Calculated properties

DFT-PBEsol run on SnHgSe2 (P4/mmm) finished: formation energy = -0.29 eV/atom
PET-MAD-S 1.6 (machine-learned potential) run on Ba2IrCuAl4 (Amm2) finished: formation energy = -0.50 eV/atom